Calculated properties

At the RPBE level, monoclinic ordered Sn0.25Si0.75O2 (C2/m) shows a calculated min. direct gap of 3.179 eV.
According to DFT (PBE), rhombohedral Hf2Zr2NbN5 (R3m) (-3% isotropic strain within the (0001) plane) has a lattice parameter a of 3.121 Å, a unit-cell edge length c of 40.32 Å, a volumetric mass density of 10.29 g/cc, an average nearest-neighbor distance of 2.233 Å, a shortest N–neighbor distance in the first coordination shell of 2.213 Å and a longest N–neighbour distance in the first coordination sphere of 2.289 Å.